Simulation summary

DFT (r2SCAN) run on tristrontium silicate (P4/ncc) finished: net spin moment = 0.00 Bohr magnetons per atom
r2SCAN+U run on Na2NiTcO4 (P2/c) finished: net spin moment = 0.00 Bohr magnetons per atom
DFT (PBE) run on Mg₂ZnF₆ (P4₂/mnm) finished: net spin moment = 0.00 Bohr magnetons per atom
DFT (r2SCAN) run on ordered Ta₀.₅Nb₀.₅N (I-4) finished: net spin moment = 0.00 Bohr magnetons per atom
HSEsol run on KCaBi (P4/nmm) finished: net spin moment = 0.00 Bohr magnetons per atom
optB86b-vdW run on RbSbSe (Pnma) finished: net spin moment = 0.00 Bohr magnetons per atom
DFT (r2SCAN) run on Li₂FeSi (F-43m) finished: net spin moment = 0.00 Bohr magnetons per atom
DFT (r2SCAN) run on lithium manganese hydroxyphosphate (P-1) finished: net spin moment = 0.00 Bohr magnetons per atom
DFT (r2SCAN) run on CsCu(BF₄)F₂ (Cmcm) (remark: the magnetic order is undecided) finished: net spin moment = 0.11 Bohr magnetons per atom
r2SCANh run on Ra₂ZrTiO₆ (R3m) finished: net spin moment = 0.00 Bohr magnetons per atom
r2SCAN+rVV10 run on Lu3Y2P4 (R-3m) finished: net spin moment = 0.00 Bohr magnetons per atom
r2SCAN+rVV10 run on Li₅BiS₄ (P2/c) finished: net spin moment = 0.00 Bohr magnetons per atom
r2SCAN+rVV10 run on TlFe₃S₃ (P-3) finished: net spin moment = 0.00 Bohr magnetons per atom
r2SCAN+rVV10 run on Li₄Ag₂Al (Cmmm) finished: net spin moment = 0.00 Bohr magnetons per atom
r2SCAN+rVV10 run on K5ScS4 (I-4) finished: net spin moment = 0.00 Bohr magnetons per atom
DFT (r2SCAN) run on Li₂CdGe (Fm-3m) finished: net spin moment = 0.00 Bohr magnetons per atom